compound  symmetry  case  functional  remark  result
hexagonal Ti4AlSiC2 (11-20) surface  P-6m2, no. 187  7.6 Å thick film  N12  doubtful: it includes the strain energy of another functional's geometry  surface energy per unit area 2.65 J/m²
cubic NbMnRuIr  F-43m, no. 216  neutral Ir antisite on the Ru site, calculated in a cell of 32 atoms  HSE  -  DOS near EF (about ±0.4 eV) 0.199 states/eV per atom; spin polarization near EF 30.22 %; total magnetic moment per cell 40.08 μB; maximum local spin moment 4.282 μB
monoclinic ZrPt2S6  C2/m, no. 12  two-dimensional structure, thickness 1 layer  r2SCAN+D3(BJ)  -  cleavage energy 0.39 J/m²
orthorhombic Hf4Zr2VSb2  Amm2, no. 38  -  OFR2  -  DOS near EF (about ±0.4 eV) 0.805 states/eV per atom; ΔH_mix relative to Zr6VSb2 (P-62m) and Hf6VSb2 (P-62m) 24.89 meV/atom
tetragonal RuPt (110) surface  P4/nmm, no. 129  5.7 Å thick film  WC  doubtful: it includes the strain energy of another functional's geometry  surface energy per unit area 3.01 J/m²
CaAgGe2  -  (010) slab, ca. 8 Å thick, in the ordered crystal's own setting  r²SCAN  -  electron work function 4.08 eV
orthorhombic CaGe2O5  Pbam, no. 55  Nb-for-Ge substitution (6-fold site), 1 out of 8  SevenNet-l3i5 (machine-learned potential)  -  substitution energy E_sub -1.97 eV
trigonal PtCu2 (11-20) surface  P-3m1, no. 164  4.0 Å thick film  HSE  -  electron work function 4.74 eV
monoclinic Ga2SSe2 (010) surface  Cm, no. 8  5.6 Å thick film  r²SCAN  -  ionization potential (IP) 6.09 eV
orthorhombic Pd3Sb2 (010) surface  Ibam, no. 72  21.7 Å thick film  HSEsol  -  DOS near EF (about ±0.2 eV) 0.305 states/eV per atom
orthorhombic MnPt4CoNi3  Imm2, no. 44  -  r²SCAN  -  formation energy per atom -0.20 eV per atom
monoclinic Zr10FeSb5  C2, no. 5  neutral Sb vacancy (next to 2 Fe and 8 Zr), calculated in a cell of 32 atoms  PBEsol+DMFT  -  largest long-lived d-shell local moment in the paramagnetic state 0.919 μB; maximum short-time (τ = 0) d-shell moment 2.047 μB